{"formula": "C6H4S4", "sg": "P21/c", "xc": "r²SCAN+rVV10 shifted to the HSE06 gap", "static refractive index n(0)": 2.08, "high-frequency dielectric constant": 4.32, "real refractive index (589 nm)": 2.24, "birefringence in the long-wavelength limit": 0.426, "birefringence at 589 nm": 0.542, "lowest photon energy with direct absorption coefficient α_dir ≥ 1 μm⁻¹ [eV]": 2.39}
{"formula": "Sr3Ge5", "sg": "Cmcm", "xc": "r2SCAN", "imaginary part of the dielectric constant due to interband transitions at 3 eV": 15, "imaginary part of the dielectric constant due to interband transitions at 5 eV": 7.3}
{"formula": "Rb2TiBr5Cl", "sg": "I4mm, No. 107", "xc": "HSE06", "calculated band-gap energy [eV]": 2.58}
{"formula": "C12H18Cl3NO2Si2Ti", "sg": "P-1, No. 2", "xc": "HSE06", "calculated minimum direct band gap [eV]": 3.00, "calculated energy gap including spin-orbit interaction [eV]": 3.00}
{"formula": "Sc2Ni2Sn", "sg": "Immm", "xc": "r2SCAN", "nearest-neighbour spacing d(Ni–Ni) [Å]": 2.33, "nearest-neighbour Ni–Sn distance [Å]": 2.60, "nearest-neighbour Sc–Ni distance [Å]": 2.70}
{"formula": "Sc12RuAl3", "sg": "P4/mmm, No. 123", "xc": "r2SCAN", "Drude plasma frequency [eV]": 1.78, "vF,rms [×10⁵ m/s]": 1.84, "ρ0 × λ [×10⁻¹⁶ Ω m²]": 30.8, "minimum plasma frequency [eV]": 1.62, "largest principal value of ωp [eV]": 1.85, "resistivity–mean free path product along the best axis [×10⁻¹⁶ Ω m²]": 29.1}
{"formula": "NiRhPt", "sg": "Cm, No. 8", "xc": "r2SCAN", "remark": "metallic, and in good metals electrons carry most of the heat", "B/G": 2.19, "longitudinal wave speed cL [km s⁻¹]": 5.09, "transverse acoustic velocity [km s⁻¹]": 2.71, "average acoustic velocity [km s⁻¹]": 3.03, "Debye temperature θD [K]": 379, "κ_min [W/(m K)]": 1.0}
{"formula": "SnAsN", "sg": "P21/c", "xc": "r²SCAN+rVV10", "volume per atom [Å3/atom]": 25.1}
{"formula": "Ca4ZnIn2", "sg": "R-3m", "xc": "r2SCAN", "reflectance at a wavelength of 450 nm [%]": 54, "reflectance at a wavelength of 550 nm [%]": 52, "reflectance at a wavelength of 633 nm [%]": 47, "reflectance at a wavelength of 650 nm [%]": 47}
{"formula": "RbMn2Ti2O7", "sg": "Imm2, No. 44", "xc": "r²SCAN+U", "electric field gradient Vzz at Rb [×10²¹ V/m²]": -3.04, "Rb quadrupolar asymmetry parameter ηQ": 0.20, "abs(CQ) for Rb [MHz]": 9.81, "frequency of the uppermost Rb NQR line [MHz]": 4.94, "electric field gradient Vzz at Mn [×10²¹ V/m²]": 5.93, "Mn quadrupolar asymmetry parameter ηQ": 0.19}
{"formula": "Y4ZnAl", "sg": "P4/mmm, No. 123", "xc": "r2SCAN", "magnetic moment [Bohr magnetons per atom]": 0.00}
{"formula": "Nb3Se3S", "sg": "P63/m, No. 176", "xc": "r2SCAN", "volume per atom [Å3/atom]": 20.9}
{"formula": "CsBi4F13", "sg": "I-4, No. 82", "xc": "r2SCAN", "Cs 5p orbital occupancy per atom": 6.0, "occupied Cs 5p band center relative to the valence band maximum [eV]": -4.16, "Bi 6s orbital occupancy per atom": 1.8, "occupied Bi 6s band center relative to the valence band maximum [eV]": -6.78, "Bi 6p orbital occupancy per atom": 1.0, "occupied Bi 6p band center relative to the valence band maximum [eV]": -3.36}
{"formula": "LaY2In", "sg": "Immm, No. 71", "xc": "r2SCAN", "volume per atom [Å3/atom]": 32.0}
{"formula": "La4PtTeSe2", "sg": "P2/m, No. 10", "xc": "r²SCAN+rVV10", "Drude plasma frequency [eV]": 2.46, "vF,rms [×10⁵ m/s]": 3.30, "ρ0 × λ [×10⁻¹⁶ Ω m²]": 29.2, "minimum plasma frequency [eV]": 1.81, "largest principal value of ωp [eV]": 2.82, "resistivity–mean free path product along the best axis [×10⁻¹⁶ Ω m²]": 23.0}
{"formula": "Ba3SrBi2S", "sg": "Immm, No. 71", "xc": "r²SCAN with spin–orbit coupling", "spin splitting of the valence band [meV]": 0.00, "valence-band spin-splitting coefficient α [eV Å]": 0.00, "spin-orbit-induced spin splitting in the conduction band [meV]": 0.00, "k-linear conduction-band spin-splitting coefficient [eV Å]": 0.00}